AlBr3·6H2O (space group R-3c) by r2SCAN+rVV10 => conduction-band density-of-states effective mass 0.40 m0, electron effective density of states (Nc) at 300 K 6.2e+18 per cm³, CB1–CB2 separation 2.03 eV, hole effective mass mp* 2.7 m0, hole DOS mass mdh 2.5 m0, effective density of states in the valence band at 300 K 1e+20 per cm³
Ga1 I4 K1 (space group P2₁/c, no. 14) by r2SCAN+rVV10 => formation energy -0.98 eV/atom
NaCa2NpO6 (space group R3) by r²SCAN => theoretical smallest direct gap including spin–orbit coupling (SOC) 1.20 eV
Ca2NiCoN2 (space group Pmmm) by r²SCAN => VB1–VB2 splitting in the spin channel of the VBM 0.03 eV